DFT results

Compound; Space group; Method; me* [mₑ]
K2ThF6; Immm; DFT-r2SCAN; 7.50
KCsSeS; P3m1; r²SCAN+rVV10; 0.45
C₁₀H₅FN₂; P1̄; r²SCAN+rVV10; 2.90
Ca5Nb4O15; P-3m1; DFT-r2SCAN; 1.50
C₇H₃OClF₂; P1̄; r²SCAN+rVV10; 6.90
CaNaB₅O₉; P2₁/c; DFT-r2SCAN; 0.67
Nd₂S₃O₁₂; C2/c; DFT-r2SCAN; 2.30
NaGeAs₃; P2₁/m; r²SCAN+rVV10; 0.21